{"formula": "MgCdZn₆S₈", "sg": "P-42m, tetragonal", "case": "neutral S vacancy (next to 1 Mg and 3 Zn), 32-atom cell, from the pure elements", "xc": "DFT (LDA)", "remark": "doubtful: it includes the strain energy of another functional's geometry", "formation energy E_f [eV]": 4.3}
{"formula": "CdHgSe₂", "sg": "I-42d, tetragonal", "case": "neutral Cd self-interstitial, 32-atom cell, from the pure elements", "xc": "DFT-PBEsol", "formation energy E_f [eV]": 1.0}